{"compound": "cubic elemental silicon", "space_group": "Fd-3m, No. 227", "system": "in tension along [110], other stresses relaxed", "method": "r2SCAN", "elastic strain energy per atom under a tensile strain of 15% [meV atom⁻¹]": 187.3, "elastic strain energy per atom under a tensile strain of 17.5% [meV atom⁻¹]": 241.9, "elastic strain energy per atom under a tensile strain of 20% [meV atom⁻¹]": 298.8, "elastic strain energy per atom under a tensile strain of 22.5% [meV atom⁻¹]": 356.3, "elastic strain energy per atom under a tensile strain of 25% [meV atom⁻¹]": 413.1, "elastic strain energy per atom under a tensile strain of 27.5% [meV atom⁻¹]": 469.1}
{"compound": "aluminium nitride", "space_group": "P63mc, No. 186", "system": "periodically ordered alloy containing 1 C_N per 8 N lattice sites, wurtzite structure, neutral Al8N7C cell of symmetry Cm, in shear on (10-10) along [-12-10], other stresses relaxed", "method": "r2SCAN", "remark": "the cell distorts with no load, and only one orientation of that was followed", "E_strain at shear strain γ = 21% [meV atom⁻¹]": 146.1, "E_strain at shear strain γ = 22.8% [meV atom⁻¹]": 166.5, "E_strain at shear strain γ = 24.5% [meV atom⁻¹]": 186.7}